Simulation summary

Calculations on the reaction HfCp2Cl2 → C10H9Cl2Hf* + H* (by C-H scission; HfCp2Cl2 = dichlorobis(cyclopentadienyl)hafnium) at a full inhibitor layer of acetylacetone (enol) (bound by Hacac → C5H7O2* + ½ H2; 2.5 per nm²), less one molecule per cell, on bare Ru(0001) (1.57 nm² cell) with r²SCAN+rVV10 (remark: not checked against measurements) yield a ΔE‡ relative to the separated reactants of -0.30 eV, an activation energy from the adsorbed state of 0.86 eV, a TS energy on the inhibited surface relative to that on the uninhibited surface, each at its best site of 1.80 eV and a ΔE_rxn (separated reactants → adsorbed products) of -0.68 eV.
With HISS + transition-state theory with r²SCAN prefactors, we obtain for interstitial H in amorphous InGaZnO4 of low density (5.24 g/cm³) (168-atom sample no. 2) (remark: a learned potential made the glass; the activation energy is too high, to judge by measurements) a log10 D_eff [cm²/s] (T = 100 °C, EF = CBM, trapping at q = -1) of -17.0, a log10 D_eff [cm²/s] (T = 200 °C, EF = CBM, trapping at q = -1) of -14.0, a log10 D_eff [cm²/s] (T = 300 °C, EF = CBM, trapping at q = -1) of -12.0 and a log10 D_eff [cm²/s] (T = 400 °C, EF = CBM, trapping at q = -1) of -10.6.
With HSE06-D3(BJ)//r²SCAN+rVV10, we obtain for octylphosphonic acid adsorbed on non-crystalline SiO₂ with 4.1 surface OH groups per square nanometer (2.90 nm² supercell) (remark: not checked against measurements; one patch of a glass that a learned potential made; the slab has a lower form) a non-dissociative adsorption energy (negative if bound) of -1.92 eV.